compound & system & theory & remark & result \\
\hline
substitutional P on the Si sublattice with added H, close to the interface of SiO$_2$ on Si(001) (model 3) & 7.7 Å into the Si from interface 1 & HSE06 & one site in one model; a metastable level; the passivant doesn't stay bonded at the defect; its depth differs with its charge; this method missed its lab check & transition level above valence band of Si (+2/+1) 0.41 eV \\
O vacancy with added 2 H near the interface of La-doped HfO2/SiO2 on Si(001) & 0.2 Å into the amorphous HfO2 from interface 2, the first interface of SiO2 with HfO2 & TASK & one site in one model; one charge is only metastable; the same calculation in HSE06 missed its lab check & transition level above valence band of Si (+2/+1) 2.02 eV; transition level above valence band of Si (+1/0) -1.01 eV \\